compound & symmetry & functional & remark & highest zone-center phonon frequency [cm-1] \\
\hline
ZrNbAs & P4/nmm & PET-OMAD-S (machine-learned potential) & without LO-TO splitting & 259 \\